Crystal  Symmetry  System  Method  Remark  Result
antipolar orthorhombic (Pbca) ZrO2 with Fe on 6.25% of the cation sites and compensating vacancies on 1.56% of the O sites  -  stress-free, one quasi-random Zr30Fe2O63 cell  r²SCAN+rVV10  -  mean Bader net atomic charge on iron 1.86 e; mean Bader net atomic charge on zirconium 2.69 e; mean Bader net atomic charge on oxygen -1.34 e
gaseous SnH3  -  name: tin trihydride  ωB97X-D3(BJ)  -  ω_1 (harmonic, 6 modes in ascending order) 666 cm-1; ω_2 (harmonic, 6 modes in ascending order) 721 cm-1; ω_3 (harmonic, 6 modes in ascending order) 722 cm-1; ω_4 (harmonic, 6 modes in ascending order) 1921 cm-1; ω_5 (harmonic, 6 modes in ascending order) 1945 cm-1; ω_6 (harmonic, 6 modes in ascending order) 1945 cm-1
Cu(111) (clean surface)  -  F atom (in F3Ge; bonded to Ge) of reacted GeF4 (split into F3Ge (on Cu) and F (on Cu)), coverage 1.14 × 10¹⁴ cm⁻²  r²SCAN ΔSCF on r²SCAN+rVV10 geometries  not checked against measurements; other products may be lower  BE(F 1s) + Φ(adsorbate-free surface) − BE(F 1s, F bonded to Ge in GeF$_4$ gas) -4.73 eV; initial-state component of the F 1s binding energy shift with respect to F bound to Ge in gaseous GeF$_4$, vacuum-referenced by adding the adsorbate-free surface's work function -1.97 eV; core-hole screening part of the F 1s CLS relative to F bonded to Ge in an isolated GeF$_4$ molecule, with the pre-adsorption surface work function added to the binding energy -2.76 eV
OH-terminated amorphous SiO$_2$ (4.1 OH nm⁻²)  -  C atom (in C4H13N2Si; bonded to 3 H and N; one of 4 alike) of the adsorbed product of the step O-H* + SiH(NMe2)3 → O-SiH(NMe2)2* + HNMe2, coverage 0.69 × 10¹⁴ cm⁻²  r²SCAN+rVV10  one small patch, and a learned potential made the glass; the surface is metastable, as it has a lower form; the product may have lower forms  C-H bond length (min) 1.09 Å; maximum bond distance r$_{max}$(C–H) 1.10 Å; length of the C–N bond 1.45 Å; height z (z = 0 at the top heavy atom of the adsorbate-free surface) 1.6 Å
InGaZnO$_4$ (amorphous, quench rate = 3 K/ps)  -  O atom (bonded to 1 In, 1 Ga and 2 Zn; 3.95 Å from the defect) at an O vacancy (charge +2; the missing O was bonded to 2 In, 1 Ga and 1 Zn; nearest metals Zn at 2.0 Å, In at 2.4 Å, Ga at 2.6 Å, In at 2.8 Å and Zn at 3.2 Å)  HSE06 on r²SCAN geometries  such values missed their lab check; a learned potential made the glass  ¹⁷O C_Q -2.87 MHz
a-Al$_2$O$_3$ surface, F surface density 7.2 nm⁻²  -  ligand transfer F* + SnCl4 → Cl* + SnFCl3, which hands Cl to a top Al atom (originally bonded to 2 O and 2 F), periodic surface cell, 1.11 nm² in area  rev-vdW-DF2//r²SCAN+rVV10  r2SCAN+rVV10 missed its lab check on barriers; a higher saddle may lie on the way; a lower path may exist; one patch of a glass that a learned potential made; the surface is metastable, as it has a lower form  reaction barrier with respect to the adsorbed reactant 0.67 eV; transition-state energy relative to the separated reactants 0.17 eV; reverse barrier from the adsorbed products 0.55 eV; overall activation barrier including product desorption (maximum energy increase from any state to a subsequent one) 1.07 eV
gaseous TiCp2Cl  -  name: chlorobis(cyclopentadienyl)titanium  PBE0-D3(BJ)//ωB97X-D3(BJ)  not checked against measurements  ionisation energy (vertical) 6.79 eV; AIE 6.76 eV; E(neutral) − E(anion) with both at the neutral equilibrium geometry 0.49 eV; electron affinity E(optimized neutral) − E(optimized anion) 0.77 eV; negative-ion vertical detachment energy 0.94 eV
Mo$_3$Al  Pm$\bar{3}$n  F interstitial defect (F$_\text{i}$), another low-lying interstitial site, fluorine adjacent to 1 aluminum and 3 molybdenum atoms, 1.47 Å from the nearest aluminum position in the perfect crystal  r2SCAN meta-GGA  rough, from a coarse k-mesh  trace of the relaxation volume tensor 11.0 Å³
one K atom on substrate-free graphene with a complex of one C vacancy and 3 N substitutionals on its rim sites  -  -  HSE06+rVV10 on r²SCAN+rVV10 geometries  not checked against measurements; assumes that the spin changes freely  trans-sheet penetration energy barrier measured from the as-landed position 8.61 eV
clean beta-phase Si$_3$N$_4$(10$\bar{1}$0) substrate after NH$_3$ adsorption  -  0.76 intact molecules per nm²  r²SCAN+rVV10  -  adsorbate net charge from Bader analysis 0.06 e; ΔE$_{vac}$ on adsorption -1.37 eV
rutile (titania)  -  C interstitial defect (C$_\text{i}$), each chemical potential set to the energy per atom of the pure element  r²SCAN with HSE06 band edges  a lower state may be missing; not checked against measurements  E$_{form}$ (E$_F$ at midgap) -0.93 eV; thermodynamically stable charge state at E$_F$ = E$_{VBM}$ + E$_g$/2 4 e
amorphous oxide with a metal composition of In:Ga:Zn = 10:1:1  -  H on metal at an O vacancy holding one H (charge +1)  r2SCAN meta-GGA  such values missed their lab check, which had only other elements; a learned potential made the glass  unsigned quadrupolar coupling C_Q of the ²H nucleus, average of 12 sites 0.049 MHz; magnitude of the ²H NQCC C_Q, lowest of 12 sites 0.024 MHz; largest absolute ²H quadrupole coupling constant C_Q among 12 sites 0.064 MHz; site-to-site variation in the absolute ²H quadrupole coupling constant C_Q (1σ, 12 sites) 0.014 MHz
amorphous gallium zinc oxide (2:1 Ga:Zn) with one O replaced by F  -  at an O site with original Ga–O bond lengths of 1.84, 1.86 and 1.87 Å  HSE06 hybrid DFT  a learned potential made the glass; not checked against measurements; one site in one model; the ion has left its site, so it's more like an interstitial near a neutral vacancy  (+1/-1) transition level below the conduction band -0.05 eV
platinum silicide (PtSi)  Pnma  Ni at the Si position (NiSi)  DFT (PBEsol)  not checked against measurements; the crystal distorts easily, so it may depend on the cell  relative formation energy of Ni (most stable site = 0) under extreme Pt-rich conditions, at which a native defect forms at no energy cost 0.17 eV; relative formation energy of Ni (most stable site = 0) under extreme Si-rich conditions, at which a native defect forms at no energy cost 2.10 eV; formation energy relative to the most stable Ni site, at the midpoint of the chemical potential range 1.13 eV
an O vacancy with added H near the interface of amorphous HfO2 on amorphous InGa3Zn2O8  -  1.0 Å into the amorphous HfO2 from interface 1  HSE06 hybrid DFT  one site in one model; includes a wider rearrangement of the stack; a lower structure may be missing; the passivant doesn't stay bonded at the defect; not checked against measurements  E$_b$ (positive if bound) vs. interstitial H 3.8 Å into amorphous HfO$_2$, E$_F$ at the valence band maximum of amorphous InGa$_3$Zn$_2$O$_8$ -0.47 eV; binding energy (positive if bound) relative to interstitial H 3.8 Å into the amorphous HfO$_2$, Fermi level at mid-gap of amorphous InGa$_3$Zn$_2$O$_8$ -0.47 eV; binding energy versus interstitial H 3.8 Å into amorphous HfO$_2$, positive if bound, n-type limit with E$_F$ at the a-InGa$_3$Zn$_2$O$_8$ CBM -0.47 eV
amorphous Ga-Zn-O with Ga:Zn = 5:1  -  Zn atom (neighbours O at 2.01, 2.01 and 2.15 Å; H at 1.68 Å; nearest metal Ga at 3.06 Å; 1.68 Å from the defect) at interstitial H (charge -1; as H on metal; nearest metals Zn at 1.7 Å, Ga at 1.7 Å, Zn at 3.1 Å, Ga at 3.2 Å and Zn at 3.2 Å)  r2SCAN meta-GGA  such values missed their lab check; a learned potential made the glass; usually not the lowest form at this charge; includes a lasting rearrangement of the glass  ⁶⁷Zn quadrupole coupling constant (C_Q) -18.4 MHz; EFG asymmetry parameter η 0.87